Task: estimate the r2SCAN ΔSCF on r2SCAN+rVV10 geometries result for a surface Hf atom (bonded to 6 O, and to N of the adsorbate; 0.8 Å below the adsorbate-free surface's top heavy atom; one of 2 alike) beside intact adsorbed Hf(NEtMe)4 on pristine (-111) facet of m-HfO2 (0.76 nm⁻² coverage) (remark: its lab check passed, but had no case like this; its calibration, in a metal, may not carry over; less sure for a transition metal in a compound).
Answer: Hf 4f7/2 core-electron binding energy (CEBE) from the adsorbate-free substrate's vacuum level on a scale anchored to one measured line 21.32 eV